Calculated properties

Tl2CdGeTe4 in I-42m, no. 121 / HSE06 + SOC / intrinsic charge-carrier density (n_i, 300 K): 1.4e+14 cm^-3 / intrinsic charge-carrier density (n_i, 600 K): 1.4e+17 cm^-3 / intrinsic charge-carrier density (n_i, 900 K): 2e+18 cm^-3
Bi4As2S3 in P-3m1, no. 164 / HSE06 + SOC / intrinsic charge-carrier density (n_i, 300 K): 2e+18 cm^-3 / intrinsic charge-carrier density (n_i, 600 K): 1.5e+19 cm^-3 / intrinsic charge-carrier density (n_i, 900 K): 4.1e+19 cm^-3